Computed values

r2SCAN+rVV10 gives a Cl atom (bonded to Si; accepting an H bond from N; one of 2 alike) of intact adsorbed SiCl4 on amorphous Si$_3$N$_4$ bearing 4.3 NH$_2$ groups and 4.3 NH groups per square nanometer (adsorbed at an areal density of 0.86/nm²) (remark: one small patch, and a learned potential made the glass; the surface is metastable, as it has a lower form; a bond of the surface opens) a d(Cl–Si) of 2.08 angstrom, an acceptor···H separation in the H bond accepted from N–H of 2.57 angstrom and a height along the surface normal, measured from the adsorbate-free slab's topmost heavy atom of 1.2 angstrom.
r2SCAN+rVV10 gives a Cl atom (in Cl3Si; bonded to Si, and to Hf of the surface; one of 2 alike) of reacted SiCl4 (split into Cl3Si (on Hf and O) and Cl (on Hf)) on hydroxyl-covered monoclinic HfO$_2$(-111) with OH densities of 2.3 nm⁻² (terminal) and 2.3 nm⁻² (bridging) (adsorbed at an areal density of 0.76/nm²) (remark: other products may be lower) a d(Cl–Si) of 2.15 angstrom, an adsorbate–substrate bond distance d(Cl–Hf) of 2.76 angstrom and a height along the surface normal, measured from the adsorbate-free slab's topmost heavy atom of 0.9 angstrom.
r2SCAN+rVV10 gives a Cl atom (bonded to Si, and to Al of the surface; one of 2 alike) of intact adsorbed Si2Cl6 on clean (0001) face of Al$_2$O$_3$ in the alpha phase (adsorbed at an areal density of 0.73/nm²) (remark: at best metastable, as a reacted form is lower) a d(Cl–Si) of 2.07 angstrom, an adsorbate–substrate bond distance d(Cl–Al) of 2.60 angstrom and a height along the surface normal, measured from the adsorbate-free slab's topmost heavy atom of 2.7 angstrom.
r2SCAN+rVV10 gives a Cl atom (in ClSi; bonded to Si) of reacted SiCl2 (split into ClSi (on Rh) and Cl (on Rh)) on clean (111) surface of rhodium (adsorbed at an areal density of 1.01/nm²) (remark: other products may be lower) a d(Cl–Si) of 2.03 angstrom and a height along the surface normal, measured from the adsorbate-free slab's topmost heavy atom of 3.7 angstrom.
r2SCAN+rVV10 gives a Cl atom (bonded to Si of the surface; one of 2 alike) of reacted Cl2 (split into 2 × Cl (on Si)) on OH/H-terminated Si(100)-(2×1) (one of each per dimer, all OH on the same side of the dimer row) (adsorbed at an areal density of 0.85/nm²) (remark: other products may be lower) an adsorbate–substrate bond distance d(Cl–Si) of 2.08 angstrom and a height along the surface normal, measured from the adsorbate-free slab's topmost heavy atom of -0.1 angstrom.
r2SCAN+rVV10 gives a Cl atom (in Cl3Si; bonded to Si) of the adsorbed product of the step SiCl4 → SiCl3* + Cl* on bare Mo(110) (coverage 0.89 per nm²) (remark: the product may have lower forms) a d(Cl–Si) of 2.06 angstrom and a height along the surface normal, measured from the adsorbate-free slab's topmost heavy atom of 4.1 angstrom.
r2SCAN+rVV10 gives a Cl atom (bonded to Si, and to Ru of the surface) of intact adsorbed SiMe3Cl on clean (110)-oriented RuAl surface (adsorbed at an areal density of 1.00/nm²) (remark: at best metastable, as a reacted form is lower) a d(Cl–Si) of 2.12 angstrom, an adsorbate–substrate bond distance d(Cl–Ru) of 2.57 angstrom and a height along the surface normal, measured from the adsorbate-free slab's topmost heavy atom of 2.7 angstrom.
r2SCAN+rVV10 gives a Cl atom (in Cl2HSi; bonded to Si, and to Ta of the surface; one of 2 alike) of reacted SiHCl3 (split into Cl2HSi (on Ta) and Cl (on Ta)) on bare cubic TaN(100), distorted (coverage 0.65 per nm²) (remark: the thin slab distorts; the surface is metastable, as it has a lower form; other products may be lower) a d(Cl–Si) of 2.22 angstrom, an adsorbate–substrate bond distance d(Cl–Ta) of 2.67 angstrom and a height along the surface normal, measured from the adsorbate-free slab's topmost heavy atom of 2.0 angstrom.